At the DFT-PBEsol level, Co2BO3F [R-3c] (remark: not the ground state) shows a calculated band gap of 0.26 eV. At the DFT-r2SCAN level, H4ZnO2F2 [C2/m, monoclinic] shows a calculated band gap of 5.24 eV. At the DFT-r2SCAN level, Ga3AlTeSe3 [P3m1] (at 3 GPa) shows a calculated band gap of 0.77 eV. According to PBEsol+SOC, Ga6Np [P4/mmm, tetragonal] has a calculated band gap of 0.00 eV. At the WC level, TlSbF8 [Amm2, orthorhombic] (remark: doubtful: it relaxed to a cell whose proportions differ from the given one's by over 8%) shows a calculated band gap of 1.21 eV. According to optB88-vdW, Ni6PdCo [P-6m2, hexagonal] has a calculated band gap of 0.00 eV. According to DFT-HSE06, Zn2HgMgTe4 [Amm2, orthorhombic] has a calculated band gap of 1.35 eV. At the DFT-HSE06 level, Cd2Li2KRbTe4 [C222, orthorhombic] shows a calculated band gap of 2.23 eV.